{"formula": "KBBr4", "sg": "Pmn21, no. 31", "xc": "r2SCAN+rVV10", "electron effective mass [m₀]": 1.30}